DFT results

We ran r2SCAN+rVV10 on rescaled rev-vdW-DF2 geometries on Pd in place of one Si atom in the top plane of the Si-terminated tetragonal MoSi2(112) surface (remark: the same calculation in rev-vdW-DF2 missed its lab check on pure metals; metastable, as the impurity lies lower away from the site) and found that its formation energy of substitutional Pd on the Si site (referenced to the elemental solids) is 0.45 eV and its segregation energy relative to the equivalent site 4.4 Å below the surface (negative if this site is favored) is -1.99 eV. We ran r2SCAN+rVV10 on rescaled rev-vdW-DF2 geometries on Mg in place of one Ir atom 0.7 Å below the stepped Ir(211) surface (remark: the same calculation in rev-vdW-DF2 missed its lab check on pure metals) and found that its formation energy of substitutional Mg on the Ir site (referenced to the elemental solids) is -1.74 eV and its segregation energy relative to the equivalent site 4.6 Å below the surface (negative if this site is favored) is -1.12 eV. When Zn substituting for one Si atom at a depth of 4.2 Å in Si-terminated TaSi2(10-12) is calculated with RPBE on rescaled rev-vdW-DF2 geometries (remark: the same calculation in rev-vdW-DF2 missed its lab check on pure metals), the formation energy of substitutional Zn on the Si site (referenced to the elemental solids) is 1.05 eV. We ran rev-vdW-DF2 on Ge in place of one Si atom 0.6 Å below the Co/Si-terminated CoSi(100) surface (remark: this method missed its lab check on pure metals; the clean slab may be magnetic) and found that its formation energy of substitutional Ge on the Si site (referenced to the elemental solids) is 0.51 eV. When substitutional O at the Si site 5.1 Å below the Si/Ti-terminated Ti5Si3(0001) surface (O relaxes off the site) is calculated with RPBE on rescaled rev-vdW-DF2 geometries (remark: the same calculation in rev-vdW-DF2 missed its lab check on pure metals), the substitution energy ΔE_sub (O reservoir: H2O gas minus H2, Si reservoir: solid Si) is 1.78 eV. We ran BEEF-vdW on rescaled rev-vdW-DF2 geometries on P in place of one Si atom in the top plane of the Si-terminated MnP-type RhSi(011) surface (axes b < a < c) (remark: the same calculation in rev-vdW-DF2 missed its lab check on pure metals) and found that its ΔE_sub (P from PH3(g) − 3/2 H2(g), Si to Si(s)) is -0.25 eV and its segregation energy relative to the equivalent site 4.2 Å below the surface (negative if this site is favored) is -0.26 eV. When Sb-doped Al(111) (one substitutional dopant, site 4.7 Å below the surface) is calculated with r2SCAN+rVV10 on rescaled rev-vdW-DF2 geometries (remark: the same calculation in rev-vdW-DF2 missed its lab check on pure metals), the ΔE_sub (Sb from SbH3(g) − 3/2 H2(g), Al to Al(s)) is -0.10 eV. When one platinum atom incorporated on the silicon sublattice in the outermost plane of the silicon-terminated (021) face of ZrSi2 (axes c < a < b) is calculated with RPBE on rescaled rev-vdW-DF2 geometries (remark: the same calculation in rev-vdW-DF2 missed its lab check on pure metals), the formation energy of substitutional Pt on the Si site (referenced to the elemental solids) is -0.12 eV and the segregation energy relative to the equivalent site 5.6 Å below the surface (negative if this site is favored) is -0.42 eV. We ran r2SCAN+rVV10 on rescaled rev-vdW-DF2 geometries on Si-terminated tetragonal WSi2(112) with Al substituted for one first-layer Si atom (remark: the same calculation in rev-vdW-DF2 missed its lab check on pure metals) and found that its formation energy of substitutional Al on the Si site (referenced to the elemental solids) is -0.36 eV and its segregation energy relative to the equivalent site 4.4 Å below the surface (negative if this site is favored) is -0.47 eV. When F in place of one Ni atom in the top plane of the ferromagnetic Ni(111) surface (F relaxes off the site) is calculated with RPBE on rescaled rev-vdW-DF2 geometries (remark: the same calculation in rev-vdW-DF2 missed its lab check on pure metals), the substitutional defect formation energy E_f (F source: gaseous HF − ½ H2, Ni sink: ferromagnetic solid Ni) is 0.68 eV and the segregation energy relative to the equivalent site 4.0 Å below the surface (negative if this site is favored) is -2.59 eV. When Ga substituting for one Si atom at a depth of 3.0 Å in Si-terminated NiSi2(111) is calculated with r2SCAN+rVV10 on rescaled rev-vdW-DF2 geometries (remark: the same calculation in rev-vdW-DF2 missed its lab check on pure metals), the ΔE_sub (Ga from GaH3(g) − 3/2 H2(g), Si to Si(s)) is -1.85 eV and the segregation energy relative to the equivalent site 4.6 Å below the surface (negative if this site is favored) is 0.01 eV. When C substituting for one Mo atom in the outermost plane of stepped Mo(321) (C relaxes off the site) is calculated with RPBE on rescaled rev-vdW-DF2 geometries (remark: the same calculation in rev-vdW-DF2 missed its lab check on pure metals), the E_sub (C from CH4(g) − 2 H2(g), Mo to Mo(s)) is 1.22 eV and the segregation energy relative to the equivalent site 4.0 Å below the surface (negative if this site is favored) is -2.78 eV. We ran r2SCAN+rVV10 on rescaled rev-vdW-DF2 geometries on Ni-doped Cu(100) (one substitutional dopant, site 3.6 Å below the surface) (remark: the same calculation in rev-vdW-DF2 missed its lab check on pure metals) and found that its substitution energy E_sub (Ni from FM bulk Ni, Cu to bulk Cu) is 0.04 eV and its segregation energy relative to the equivalent site 5.4 Å below the surface (negative if this site is favored) is 0.00 eV. We ran BEEF-vdW on rescaled rev-vdW-DF2 geometries on Al-doped Ru(10-11) (one substitutional dopant, site 4.4 Å below the surface) (remark: the same calculation in rev-vdW-DF2 missed its lab check on pure metals) and found that its formation energy of substitutional Al on the Ru site (referenced to the elemental solids) is -0.72 eV. We ran r2SCAN+rVV10 on rescaled rev-vdW-DF2 geometries on one magnesium atom incorporated on the niobium sublattice of NbSi2 at 4.1 Å below the silicon-terminated (10-12) face (remark: the same calculation in rev-vdW-DF2 missed its lab check on pure metals) and found that its formation energy of substitutional Mg on the Nb site (referenced to the elemental solids) is 3.11 eV. We ran BEEF-vdW on rescaled rev-vdW-DF2 geometries on the Si/Ti-terminated (131) surface of C54-structured TiSi2 containing one Pt-on-Si point defect at a depth of 0.5 Å (axes a < b < c) (remark: the same calculation in rev-vdW-DF2 missed its lab check on pure metals) and found that its formation energy of substitutional Pt on the Si site (referenced to the elemental solids) is -0.50 eV and its segregation energy relative to the equivalent site 4.6 Å below the surface (negative if this site is favored) is -1.37 eV.